First-principles data

Crystal	Symmetry	Case	Method	Remark	Result
splitting of cyclo[C(CH3)(SiH2)CHCHCHCH] into cyclo[C(CH3)(SiH)CHCHCHCH] and atomic hydrogen on silicon-terminated PtSi(011) (all species adsorbed, axes b < a < c)	-	-	harmonic transition-state theory on optB88-vdW//rev-vdW-DF2	the same calculation in rev-vdW-DF2 missed its lab check on barriers; the saddle has no imaginary mode on a rigid slab	log10 of the forward rate constant in s⁻¹ (200 °C) 4.9; log10 of the forward rate constant in s⁻¹ (300 °C) 6.2; log10 of the forward rate constant in s⁻¹ (400 °C) 7.2; log10 of the backward rate constant in s⁻¹ (300 °C, per site at unit coverages) 5.4
bare TiSi2(001) in the C54 phase	-	reaction [C2H5O]* + HfCl4 → Cl* + [C2H5O]HfCl3 at a full inhibitor layer of ethanol (bound by EtOH → C2H5O* + H*; 5.1 per nm²), at a gas pressure of 10 Pa, in a 1.57 nm² simulation cell	transition-state theory on optB88-vdW//r²SCAN+rVV10	not checked against measurements; the slab has a lower form; with estimated vibrations	Arrhenius activation energy of the reaction from the adsorbed state (250 °C) 0.82 eV; log10 of the rate constant of the reaction from the adsorbed state in s⁻¹ (250 °C) 4.0; log10 of the reverse rate constant in s⁻¹ (250 °C) 12.5; log10 of the reaction probability per collision (250 °C) -9.1
gas-phase dissociative ionization e⁻ + SiMe2(OEt)2 → SiMe(OEt)2⁺ + CH3 + 2 e⁻	-	-	B2GP-PLYP-D3(BJ)//ωB97X-D3(BJ)	not checked against measurements	thermochemical threshold energy at 0 K 9.65 eV
gaseous Ir(allyl)2	-	name: bis(allyl)iridium	ωB97M-V//ωB97X-D3(BJ)	-	Ir 5d share of the extra electron's orbital in the relaxed anion 88 %; C 2p share of the extra electron's orbital in the relaxed anion 8 %; root-mean-square radius of the extra electron's orbital in the relaxed anion 1.3 Å
gas-phase reaction TaCl4(OCH2CF3) → TaCl4 + OCH2CF3	-	-	ωB97M-V//PBE0-D3(BJ) in PySCF	not checked against measurements; unsure, as CCSD(T) disagrees	bond dissociation enthalpy at 298 K 373.7 kJ/mol
cobalt disilicide	Fm-3m	substitutional Ta (Ta_Co) in the off-centre configuration	PBEsol	not checked against measurements	formation energy relative to that of Ta's most stable site (extreme Co-rich limit, where a native defect costs no energy) 1.93 eV; formation energy relative to that of Ta's most stable site (extreme Si-rich limit, where a native defect costs no energy) 1.08 eV; formation energy relative to that of Ta's most stable site (chemical potentials midway between their two extremes) 1.51 eV
mono-H-terminated Si(100)-(2×1) (one H bonded to each dimer atom)	-	etch step (*Ge)(*Si)(*SiH)SiF + HF(g) + H2O(g) → (*Si)(*SiH)SiF2 + *GeH + H2O(g) (HF breaking the Si-Ge back bond, with H2O as the proton's relay; Ge in place of one of the site's Si neighbours), surface unit cell of 1.18 nm²	rev-vdW-DF2//r²SCAN+rVV10	not checked against measurements	co-adsorption energy of both molecules before reaction (negative if bound) -0.80 eV; reaction energy (from the separated reactants to the separated products) -0.58 eV; reaction energy (from the separated reactants to the adsorbed products, before desorption) -0.88 eV; desorption energy of the gaseous product 0.30 eV
the aqueous cleavage of the Si-N bond of SiF3-N(SiH3)2 (a cluster model of silicon nitride) by OH⁻	-	3 further explicit waters, etchant at 1 mol/L, associative path	ωB97M-V/SMD//B3LYP-D4	this method missed its lab check; ωB97M-V's Si-N barriers are far below those from measured etch rates	gas-phase electronic part of the Gibbs energy barrier at 25 °C 109.6 kJ/mol; continuum solvation part of the Gibbs energy barrier at 25 °C -16.0 kJ/mol; zero-point part of the Gibbs energy barrier at 25 °C -14.1 kJ/mol; thermal enthalpy part of the Gibbs energy barrier at 25 °C -4.0 kJ/mol; entropic (-TΔS) part of the Gibbs energy barrier at 25 °C 9.8 kJ/mol
gas-phase silylation reaction SnCl4 + SiHCl3 → Sn(SiCl3)Cl3 + HCl	-	-	ωB97X-D3(BJ)	-	Sn-Cl distance (reacting bond in the first reactant) 2.28 Å; Sn-Cl Mayer bond order (reacting bond in the first reactant) 1.04; Hirshfeld charge on the Sn in the first reactant 0.56 e; H-Si distance (reacting bond in the second reactant) 1.47 Å; H-Si Mayer bond order (reacting bond in the second reactant) 0.94
monoclinic zirconia	P21/c	fluorine dopant on an oxygen site, 4e site, 3×Zr + 1×O coordination, d_avg = 2.21 Å, μ_i = μ_i(pure element)	HSE06	a lower state may be missing; not checked against measurements	formation energy with Fermi level in mid gap -1.26 eV; most stable charge with Fermi level in mid gap 1 e; formation energy with Fermi level at valence band top (charge +1) -3.90 eV
divanadium nitride	P-31m	copper dopant on a nitrogen site, most favorable crystallographically distinct site	PBEsol on r²SCAN geometries	not checked against measurements	solution energy (against bulk Cu and N2) 7.11 eV
gas-phase reaction SiI3N(CH3)2 → SiIN(CH3)2 + I2	-	-	CCSD(T)//PBE0-D3(BJ)	not checked against measurements	reaction enthalpy at 298 K 268.4 kJ/mol